With hybrid DFT (HSE06), we obtain for Cd3HgTe4 (space group R3m) (uniaxially strained by +2.25% along [1-100]) a mean atomic volume of 35.6 A^3/atom. Calculations on Br5ILi2Te (space group Cm) with SCAN (remark: doubtful: it includes the strain energy of another functional's geometry) yield a formation energy per atom of -1.11 eV atom⁻¹. With r2SCAN-L, we obtain for BPt2 (space group Pnnm) a mean atomic volume of 13.4 A^3/atom. Calculations on Rh3V2 (space group Immm) (at a pressure of 12 GPa) with DFT (LDA) yield a mean atomic volume of 12.5 A^3/atom. Calculations on B6Mo2W (space group R-3m) with PET-OMat-S (machine-learned potential) yield a minimum optical phonon frequency ω_min at the Γ point (imaginary modes negative) of 98.25 cm-1. Calculations on LiNa2S4Sb (space group P-42m) with PET-OMat-S (machine-learned potential) yield a single-crystal elastic constant C44 of 2.15 GPa, a Poisson's ratio (Hill) of 0.293, a longitudinal sound velocity v_l (polycrystalline) of 2.795 km/s, an aggregate shear-wave velocity V_S of 1.511 km/s and a Debye temperature Θ_D from the average sound velocity of 150.1 K. With DFT-PBEsol, we obtain for Ag2BaPt3 (space group P6/mmm) (with the lattice vectors of BaPt3Cu2) a minimum optical phonon frequency ω_min at the Γ point (imaginary modes negative) of 50.65 cm-1. With DFT-PBEsol, we obtain for TaZr3C2N2 (space group P-6m2) (remark: without LO-TO splitting) a highest Γ-point phonon frequency of 702 cm-1. Calculations on Br5ClCs2Zr (space group Cm) with WC (remark: doubtful: it includes the strain energy of another functional's geometry) yield a formation energy referenced to the P-3m1 phases of Cs2ZrCl6 and Cs2ZrBr6 of 1.512 meV atom⁻¹. Calculations on Br4LiSc (space group P2/m) with DFT (LDA) (remark: doubtful) yield a conduction-band effective mass of 1.01 m0. With DFT (r2SCAN), we obtain for Ge2HfTa2Zr (space group I4mm) (uniaxially strained by -0.5% along [110]) a calculated band gap of 0.00 eV. With DFT-PBEsol, we obtain for Pb2S2SnTe (space group P3m1) a mean atomic volume of 27.3 A^3/atom.